Computed values

MoCl5 on bare C54-phase TiSi2(001), coverage 0.64 per nm², reacted: split into MoCl3 (on Si and Ti) and 2 × Cl (on Ti), 2 Mo-Cl bonds opened / optB88-vdW (remark: not checked against measurements; the thin slab distorts; the surface is metastable, as it has a lower form; other products may be lower) / E_ads for reactive adsorption from the gas phase (negative if exothermic): -7.78 eV
monoclinic hafnium dioxide in P21/c, As dopant on a Hf site (AsHf), charge 0, spin 1/2, about C1 symmetry, nucleus: O with 1 As at 1.80 Å and 2 Hf at 2.16 to 2.21 Å, 1.8 Å from the atom with the most spin / r2SCAN on HSE06 geometries (remark: this charge is never the stable one; in a test radical the isotropic part was over 25% off the all-electron value) / ¹⁷O A_iso: -47.4 MHz / oxygen-17 anisotropic hyperfine constant b, defined by A∥ = a + 2b: -16.2 MHz
Ta(NtBu)(NEt2)3 adsorbed on Mo(110), with half a layer of O in threefold hollows (2×1), coverage 0.55 × 10¹⁴ cm⁻², molecular state / r2SCAN+rVV10 / d_min(N_ads-Mo_surf): 2.37 Å / d_min(Ta_ads-O_surf): 2.29 Å / largest Ta-N bond length change upon adsorption: 0.214 Å / largest C-N bond length change upon adsorption: 0.036 Å / largest C-H bond length change upon adsorption: 0.021 Å
alpha-magnesium metal / PBEsol (remark: not checked against measurements) / ρ₀λ product along a (constant mean free path approximation): 9.75 ×10⁻¹⁶ Ω m² / c-axis ρ₀λ figure of merit in the constant-mean-free-path approximation: 8.83 ×10⁻¹⁶ Ω m² / direction-averaged ρ₀λ product (constant mean free path approximation): 9.43 ×10⁻¹⁶ Ω m²